DFT results

PBE0-D3(BJ)/SMD//B3LYP-D4 run on aqueous cleavage of the Si-O bond of Si(OH)2F-OH by HF2⁻ with NH4⁺, explicit solvation by 3 extra waters, 1 molar etchant in preassociated form, associative channel (remark: this method missed its lab check; the change with temperature is unreliable) finished: per-bond log10 TST rate (rate in s⁻¹) for 1 M preassociated etchant at T = 80 °C = 6.5
PBE0-D3(BJ)/SMD//B3LYP-D4 run on OH⁻ attack on a SiF₃-NHBH₂ cluster representing SiBN with Si–N bond rupture in aqueous medium, microsolvated by 3 extra waters, 1 mol/L etchant, associative route (remark: this method missed its lab check; the change with temperature is unreliable; ωB97M-V's Si-N barriers are far below those from measured etch rates) finished: log10(k_Eyring/s⁻¹) per bond at 80 °C with 1 mol/L etchant = -0.5
r²SCAN-D4/SMD//B3LYP-D4 run on Si(CH₃)(OH)₂–OSiH₃ + OH⁻(aq) (Si–O cleavage, low-k SiCOH cluster model), microsolvated by 6 extra waters, 1 mol/L etchant, associative route (remark: this method missed its lab check; the change with temperature is unreliable) finished: log10(k_Eyring/s⁻¹) per bond at 80 °C with 1 mol/L etchant = 3.4
PBE0-D3(BJ)/SMD//B3LYP-D4 run on breaking of the Ga-N bond in a cluster model of GaN, GaCl₂(H₂O)-NH₂, on reaction with H₃PO₄ in the aqueous phase, 3 extra explicit H2O, [etchant] = 1 M, incoming ligand coordinates to the metal first (remark: this method missed its lab check; the change with temperature is unreliable; the metal has fewer neighbors than in many solids, so may react far more easily than its film; the metal may hold too few waters; ωB97M-V's barriers on metals are below measured ones) finished: log10(k_Eyring/s⁻¹) per bond at 80 °C with 1 mol/L etchant = 5.9, log10(k_Eyring/s⁻¹) per bond at 160 °C with 1 mol/L etchant = 5.4